monoclinic Ge2SeTe (P21/m, no. 11), [010], [100] shear strain component = +1.2%; r2SCAN+rVV10; mean nearest-neighbour distance: 2.624 Å; d_min(Te–first shell): 2.789 Å; distance from Te to its farthest first-shell neighbor: 3.404 Å
monoclinic Mo2SeTe3 (Pm, no. 6), (001) biaxial strain, ε = -1%; DFT (LDA); volume: 23 Å³ per atom
PbRuO3Se (Amm2), on the lattice of PbRuO3S; DFT (PBEsol); average DOS within approximately ±0.2 eV of the Fermi level: 0.727 states/eV per atom; spin polarisation in the vicinity of the Fermi level: -6.11 %; largest local spin magnetic moment μ_spin: 0.668 Bohr magnetons
monoclinic Si2GeN4 (P21/m, no. 11), uniaxially strained by -2% along [010]; DFT (PBE); calculated direct band gap: 3.866 eV